Computed values

Within r2SCAN, Sr3MgGe2 (space group Ibam, #72) is found to have an elastic constant (C11) of 41.2 GPa, an elastic constant (C12) of 29.1 GPa, an elastic constant (C13) of 13.5 GPa, an elastic constant (C22) of 53.3 GPa, an elastic constant (C23) of 27.5 GPa and an elastic constant (C33) of 51.5 GPa.

MgMn2(PO4)2F2 (space group P-1) was studied in r2SCAN+U, where its elastic constant (C44) equals 61.1 GPa, its elastic constant (C55) equals 64.1 GPa, its elastic constant (C66) equals 45.3 GPa, its elastic constant (C14) equals -6.2 GPa, its elastic constant (C15) equals -30.7 GPa and its elastic constant (C16) equals -3.4 GPa.

Within r2SCAN, Rb4Mg3H10 (space group Cmce) is found to have an elastic constant (C44) of 17.5 GPa, an elastic constant (C55) of 15.9 GPa and an elastic constant (C66) of 13.9 GPa.

Within r2SCAN, BaCu2(PO4)2 (space group P-1, #2) is found to have an elastic constant (C44) of 33.9 GPa, an elastic constant (C55) of 32.0 GPa, an elastic constant (C66) of 25.0 GPa, an elastic constant (C14) of 10.4 GPa, an elastic constant (C15) of 12.0 GPa and an elastic constant (C16) of 3.5 GPa.

RhInSn (space group I4/mmm, #139) was studied in r2SCAN, where its elastic constant (C11) equals 153 GPa, its elastic constant (C12) equals 66.0 GPa, its elastic constant (C13) equals 70.8 GPa, its elastic constant (C33) equals 176 GPa, its elastic constant (C44) equals 49.9 GPa and its elastic constant (C66) equals 37.3 GPa.

CaScO(BO3) (space group Pnma, #62) was studied in r2SCAN, where its elastic constant (C11) equals 255 GPa, its elastic constant (C12) equals 90.8 GPa, its elastic constant (C13) equals 80.8 GPa, its elastic constant (C22) equals 194 GPa, its elastic constant (C23) equals 68.2 GPa and its elastic constant (C33) equals 184 GPa.

Within r2SCAN, Ti5VC4 (space group C2/m, #12) is found to have an elastic constant (C11) of 380 GPa, an elastic constant (C12) of 104 GPa, an elastic constant (C13) of 115 GPa, an elastic constant (C22) of 408 GPa, an elastic constant (C23) of 96.4 GPa and an elastic constant (C33) of 306 GPa.

Pt7InAs2 (space group I4/mmm, #139) was studied in r2SCAN, where its elastic constant (C11) equals 263 GPa, its elastic constant (C12) equals 189 GPa, its elastic constant (C13) equals 164 GPa, its elastic constant (C33) equals 235 GPa, its elastic constant (C44) equals 57.6 GPa and its elastic constant (C66) equals 117 GPa.

Within r2SCAN+U, BaIn2CrF8 (space group P-1, #2) is found to have an elastic constant (C44) of 18.6 GPa, an elastic constant (C55) of 21.3 GPa, an elastic constant (C66) of 28.1 GPa, an elastic constant (C14) of 0.1 GPa, an elastic constant (C15) of -12.9 GPa and an elastic constant (C16) of -10.2 GPa.

BaNi2S4 (space group P2_1/m, #11) was studied in r2SCAN, where its elastic constant (C11) equals 110 GPa, its elastic constant (C12) equals 39.2 GPa, its elastic constant (C13) equals 44.4 GPa, its elastic constant (C22) equals 132 GPa, its elastic constant (C23) equals 29.5 GPa and its elastic constant (C33) equals 64.3 GPa.

Within r2SCAN+U, SrFe(CO3)2 (space group P-1, #2) is found to have an elastic constant (C45) of 0.6 GPa, an elastic constant (C46) of -9.7 GPa and an elastic constant (C56) of -20.1 GPa.

Ag2AuAlF6 (space group C2/m, #12) was studied in r2SCAN, where its elastic constant (C11) equals 154 GPa, its elastic constant (C12) equals 33.5 GPa, its elastic constant (C13) equals 60.5 GPa, its elastic constant (C22) equals 66.1 GPa, its elastic constant (C23) equals 46.3 GPa and its elastic constant (C33) equals 87.9 GPa.

Within r2SCAN+U, MnPd2F8 (space group C2/c, #15) is found to have an elastic constant (C11) of 92.6 GPa, an elastic constant (C12) of 20.4 GPa, an elastic constant (C13) of 43.6 GPa, an elastic constant (C22) of 19.0 GPa, an elastic constant (C23) of 10.8 GPa and an elastic constant (C33) of 114 GPa.

Zr2FePdBi2 (space group I-42d, #122) was studied in r2SCAN, where its elastic constant (C11) equals 206 GPa, its elastic constant (C12) equals 84.5 GPa, its elastic constant (C13) equals 79.2 GPa, its elastic constant (C33) equals 215 GPa, its elastic constant (C44) equals 50.9 GPa and its elastic constant (C66) equals 40.6 GPa.

Li6Nb2O7 (space group P-1, #2) was studied in r2SCAN, where its elastic constant (C44) equals 60.8 GPa, its elastic constant (C55) equals 39.4 GPa, its elastic constant (C66) equals 84.0 GPa, its elastic constant (C14) equals -6.8 GPa, its elastic constant (C15) equals -22.5 GPa and its elastic constant (C16) equals -14.4 GPa.

Within r2SCAN+U, Ba2Mn(AsO4)2 (space group P21/c) is found to have an elastic constant (C11) of 87.0 GPa, an elastic constant (C12) of 44.5 GPa, an elastic constant (C13) of 34.6 GPa, an elastic constant (C22) of 89.2 GPa, an elastic constant (C23) of 58.9 GPa and an elastic constant (C33) of 102 GPa.

Sr2Bi2O2Se3 (space group C2/m, #12) was studied in r2SCAN, where its elastic constant (C44) equals 18.0 GPa, its elastic constant (C55) equals 29.4 GPa, its elastic constant (C66) equals 14.0 GPa, its elastic constant (C15) equals 3.5 GPa, its elastic constant (C25) equals 7.1 GPa and its elastic constant (C35) equals 10.3 GPa.

Within r2SCAN, Ti3PdC2 (space group P63/mmc) is found to have an elastic constant (C11) of 350 GPa, an elastic constant (C12) of 119 GPa, an elastic constant (C13) of 130 GPa, an elastic constant (C33) of 319 GPa and an elastic constant (C44) of 48.3 GPa.

Within r2SCAN+U, Ba2MnO3 (space group C2/c, #15) is found to have an elastic constant (C11) of 87.5 GPa, an elastic constant (C12) of 50.0 GPa, an elastic constant (C13) of 51.0 GPa, an elastic constant (C22) of 152 GPa, an elastic constant (C23) of 62.3 GPa and an elastic constant (C33) of 144 GPa.

Within r2SCAN, IrAu4Zn5 (space group P4/mmm, #123) is found to have an elastic constant (C11) of 175 GPa, an elastic constant (C12) of 138 GPa, an elastic constant (C13) of 139 GPa, an elastic constant (C33) of 156 GPa, an elastic constant (C44) of 58.2 GPa and an elastic constant (C66) of 63.5 GPa.

Within r2SCAN, YMgCu2Ge2 (space group P-3m1) is found to have an elastic constant (C11) of 212 GPa, an elastic constant (C12) of 64.2 GPa, an elastic constant (C13) of 49.3 GPa, an elastic constant (C33) of 123 GPa, an elastic constant (C44) of 51.1 GPa and an elastic constant (C14) of 15.7 GPa.

YNiPd (space group Imma, #74) was studied in r2SCAN, where its elastic constant (C11) equals 199 GPa, its elastic constant (C12) equals 81.2 GPa, its elastic constant (C13) equals 113 GPa, its elastic constant (C22) equals 203 GPa, its elastic constant (C23) equals 103 GPa and its elastic constant (C33) equals 171 GPa.

Within r2SCAN+rVV10, C10H12N4OS (space group P-1) is found to have an elastic constant (C11) of 17.4 GPa, an elastic constant (C12) of 11.3 GPa, an elastic constant (C13) of 10.1 GPa, an elastic constant (C22) of 36.7 GPa, an elastic constant (C23) of 15.5 GPa and an elastic constant (C33) of 20.6 GPa.

La6NiGe2S14 (space group P3, #143) was studied in r2SCAN, where its elastic constant (C11) equals 107 GPa, its elastic constant (C12) equals 40.7 GPa, its elastic constant (C13) equals 45.6 GPa, its elastic constant (C33) equals 92.6 GPa, its elastic constant (C44) equals 36.5 GPa and its elastic constant (C14) equals 1.7 GPa.

Within r2SCAN+rVV10, C15H11NS (space group Cmc2_1, #36) is found to have an elastic constant (C44) of 4.8 GPa, an elastic constant (C55) of 2.7 GPa and an elastic constant (C66) of 7.8 GPa.

Within r2SCAN+rVV10, Ag2InSe2S (space group Cc, #9) is found to have an elastic constant (C44) of 4.3 GPa, an elastic constant (C55) of 8.7 GPa, an elastic constant (C66) of 11.1 GPa, an elastic constant (C15) of 7.0 GPa, an elastic constant (C25) of -4.3 GPa and an elastic constant (C35) of 0.5 GPa.

CaLa2Ni2 (space group Cmmm, #65) was studied in r2SCAN, where its elastic constant (C44) equals 10.7 GPa, its elastic constant (C55) equals 11.3 GPa and its elastic constant (C66) equals 19.3 GPa.

Sc7Zr2 (space group Cmcm) was studied in r2SCAN, where its elastic constant (C44) equals 37.7 GPa, its elastic constant (C55) equals 37.9 GPa and its elastic constant (C66) equals 36.0 GPa.

Sr2Co4GaSi3 (space group P4mm) was studied in r2SCAN, where its elastic constant (C11) equals 192 GPa, its elastic constant (C12) equals 59.4 GPa, its elastic constant (C13) equals 49.0 GPa, its elastic constant (C33) equals 79.2 GPa, its elastic constant (C44) equals 72.5 GPa and its elastic constant (C66) equals 79.9 GPa.

ScTe3 (space group Cmcm, #63) was studied in r2SCAN+rVV10, where its elastic constant (C44) equals 12.1 GPa, its elastic constant (C55) equals 49.9 GPa and its elastic constant (C66) equals 14.0 GPa.

Nb3Rh2Au (space group P4/mmm) was studied in r2SCAN, where its elastic constant (C11) equals 356 GPa, its elastic constant (C12) equals 128 GPa, its elastic constant (C13) equals 166 GPa, its elastic constant (C33) equals 332 GPa, its elastic constant (C44) equals 110 GPa and its elastic constant (C66) equals 25.7 GPa.

Within r2SCAN+rVV10, Sr3Au4Bi2 (space group C2/m) is found to have an elastic constant (C46) of 0.6 GPa.